Calculated properties

crystal; symmetry; case; method; remark; formation energy [eV]
tetragonal In2MgSe4; P-42m; neutral In-on-Mg antisite, 28-site supercell, all Δμ = 0 relative to the elemental phases; HSE06 hybrid DFT; doubtful: it includes the strain energy of another functional's geometry; 2.47